Calculated properties

Task: estimate the HSE result for Cs2HgSe [Fm-3m].
Answer: calculated band gap 2.43 eV

Task: estimate the r2SCAN+rVV10 result for Na4CuSc2In3ZrS12 [P2_1/m].
Answer: net magnetic moment 0.00 μB/atom